Task: estimate the hybrid DFT (HSE06) result for Sr2IrH5 in I4mm.
Answer: calculated electronic band gap 1.21 eV